formula; space group; method; remark; result
Y2SSe2; Immm; r2SCAN meta-GGA; without LO-TO splitting; top zone-centre optical mode 266 1/cm
CrCo2; P63/mmc; DFT-LDA; -; "second-order elastic constant C33 599.7 GPa; second-order elastic constant C44 124.7 GPa; Poisson's ratio (Hill) 0.291; longitudinal acoustic velocity (polycrystalline average) 7.295 km s⁻¹; polycrystalline transverse sound velocity 3.962 km s⁻¹; Debye temperature from elastic constants 610.7 K"
Li5AgCu4; Cmmm; HSE12; -; atomic volume 14.4 Å^3/atom
Mg2AlIn3Se8; R-3m; AK13; -; calculated Eg 2.04 eV
Sr2CuO4; I4/mmm; r2SCAN+D3(BJ); -; calculated Eg 0.00 eV
ordered Sn0.5Si0.125Ge0.375; R3m; r2SCAN meta-GGA; -; lowest zone-center optical phonon frequency (negative if imaginary) 33.47 1/cm
Sc2AlN3; P21/m; WC; doubtful: it includes the strain energy of another functional's geometry; formation energy from the elements -2.01 eV per atom
C14 ZrAl2; P63/mmc; HSEsol+SOC; -; density of states N(E) averaged over approximately EF ± 0.4 eV 0.267 states/eV per atom